Simulation summary

crystal	space group	system	functional	remark	result
orthorhombic RbUAuTe3	Cmcm, orthorhombic	(110) slab, thickness t = 8.3 Å	r²SCAN	-	ionization energy 4.6 eV
rhombohedral Sc4Zn3Al	R-3m, rhombohedral	neutral Zn_Sc (8-fold site), pure-element reservoirs, 32-atom supercell	vdW-DF3-opt1	doubtful: it includes the strain energy of another functional's geometry	formation enthalpy 1.0 eV